Computed values

Pt2Ga3 (space group P-3m1) by r²SCAN → c-axis resistivity–mean free path product 25.80 10⁻¹⁶ Ω m²
Ti2VCN2 (space group I4mm), keeping the Ti2HfCN2 lattice by GGA-PBEsol → c-axis resistivity–mean free path product 26.14 10⁻¹⁶ Ω m²
AlB2-type TiB2 (space group P6/mmm), -1.5% biaxial strain in the (0001) plane by r²SCAN → c-axis resistivity–mean free path product 25.96 10⁻¹⁶ Ω m², strain energy 8.600 meV atom⁻¹, mean in-plane stress (negative in compression) -11.10 GPa
tr3-calcium disilicide by r²SCAN → c-axis resistivity–mean free path product 48.15 10⁻¹⁶ Ω m²
Ti2Cd (space group I4/mmm), +0.8% biaxial strain in the (001) plane by r²SCAN → c-axis resistivity–mean free path product 31.52 10⁻¹⁶ Ω m², strain energy 1.273 meV atom⁻¹, mean in-plane stress (negative in compression) 1.430 GPa
Ti2NbCN2 (space group I4mm), on the lattice of Ti2VCN2 by r²SCAN → c-axis resistivity–mean free path product 16.92 10⁻¹⁶ Ω m²
AlB2-type HfB2 (space group P6/mmm) by GGA-PBEsol → c-axis resistivity–mean free path product 23.98 10⁻¹⁶ Ω m²
Au2CuIn (space group P-6m2) by r²SCAN → c-axis resistivity–mean free path product 12.36 10⁻¹⁶ Ω m²
phi-AgIn2 (space group I4/mcm), +1% biaxial strain in the (001) plane, other dimensions held by GGA-PBEsol → c-axis resistivity–mean free path product 9.688 10⁻¹⁶ Ω m², mean in-plane stress (negative in compression) 1.483 GPa
YTiGa (space group P4/nmm) by r²SCAN → c-axis resistivity–mean free path product 23.53 10⁻¹⁶ Ω m², Poisson's ratio ν_H in the Hill approximation 0.265, speed of sound (longitudinal, polycrystalline) 5.077 km s⁻¹, polycrystalline shear wave velocity 2.871 km s⁻¹, Debye temperature Θ_D from the average sound velocity 341.0 K
In2NSb (space group R3m) by GGA-PBEsol → c-axis resistivity–mean free path product 29.84 10⁻¹⁶ Ω m²
MgCNi3 (space group Pm-3m), +2% biaxial strain in (001), no Poisson relaxation by GGA-PBEsol → c-axis resistivity–mean free path product 11.93 10⁻¹⁶ Ω m², strain energy 11.69 meV atom⁻¹, mean in-plane stress (negative in compression) 8.281 GPa
Ti3AlC (space group Pm-3m), -2.25% biaxial strain in the (001) plane, other dimensions held by GGA-PBEsol → c-axis resistivity–mean free path product 13.88 10⁻¹⁶ Ω m², strain energy 19.96 meV atom⁻¹, mean in-plane stress (negative in compression) -10.60 GPa
TiMoSi (space group P3m1) by GGA-PBEsol → c-axis resistivity–mean free path product 19.30 10⁻¹⁶ Ω m²
Ni2Ga3 (space group P-3m1), (0001) biaxial strain, ε = +1% by r²SCAN → c-axis resistivity–mean free path product 18.46 10⁻¹⁶ Ω m², mean in-plane stress (negative in compression) 2.809 GPa
cubic rhenium trioxide, (111) biaxial strain, ε = -1% by LDA → c-axis resistivity–mean free path product 12.65 10⁻¹⁶ Ω m², strain energy 2.532 meV atom⁻¹, mean in-plane stress (negative in compression) -3.151 GPa
cubic titanium monocarbide, (001) biaxial strain, ε = +1.6% by optB88-vdW → c-axis resistivity–mean free path product 25.09 10⁻¹⁶ Ω m²
TaNb2CN2 (space group P-6m2) by r²SCAN → c-axis resistivity–mean free path product 74.44 10⁻¹⁶ Ω m², Poisson's ratio ν_H in the Hill approximation 0.238, speed of sound (longitudinal, polycrystalline) 7.587 km s⁻¹, polycrystalline shear wave velocity 4.447 km s⁻¹, Debye temperature Θ_D from the average sound velocity 659.3 K
Ag2Cd (space group R-3m) by GGA-PBEsol → c-axis resistivity–mean free path product 9.647 10⁻¹⁶ Ω m²
RhO2 (rhodium dioxide) (space group P4_2/mnm) by GGA-PBEsol → c-axis resistivity–mean free path product 11.98 10⁻¹⁶ Ω m²
Be (space group P63/mmc), at 5 GPa by GGA-PBEsol → c-axis resistivity–mean free path product 25.34 10⁻¹⁶ Ω m²
Cu3Ga2 (space group R-3m) by GGA-PBEsol → c-axis resistivity–mean free path product 13.86 10⁻¹⁶ Ω m²
AgAl4 (space group I4/m) by r²SCAN → c-axis resistivity–mean free path product 6.406 10⁻¹⁶ Ω m²
NbSiAs (space group P4/nmm), (001) biaxial strain, ε = +1% by r²SCAN → c-axis resistivity–mean free path product 59.51 10⁻¹⁶ Ω m², strain energy 3.453 meV atom⁻¹, mean in-plane stress (negative in compression) 3.356 GPa
RhTe (rhodium monotelluride) (space group P6_3/mmc) by GGA-PBEsol → c-axis resistivity–mean free path product 8.160 10⁻¹⁶ Ω m²
Ti3Ru2Al (space group P4/mmm) by r²SCAN → c-axis resistivity–mean free path product 16.44 10⁻¹⁶ Ω m²
WGeSi (space group I4mm) by r²SCAN → c-axis resistivity–mean free path product 46.13 10⁻¹⁶ Ω m²
PtCaO2 (space group R-3m) by GGA-PBEsol → c-axis resistivity–mean free path product 6.947 10⁻¹⁶ Ω m²
VNb2CN2 (space group I4/mmm), keeping the ZrNb2CN2 lattice by r²SCAN → c-axis resistivity–mean free path product 84.13 10⁻¹⁶ Ω m²
LaCo2B2 (space group I4/mmm) by r²SCAN → c-axis resistivity–mean free path product 12.31 10⁻¹⁶ Ω m²
TaWMoC2 (space group R3m) by r²SCAN → c-axis resistivity–mean free path product 14.40 10⁻¹⁶ Ω m²
L12 ScGa3 (space group Pm-3m), -1.5% biaxial strain in the (111) plane by GGA-PBEsol → c-axis resistivity–mean free path product 8.926 10⁻¹⁶ Ω m², strain energy 3.827 meV atom⁻¹, mean in-plane stress (negative in compression) -2.400 GPa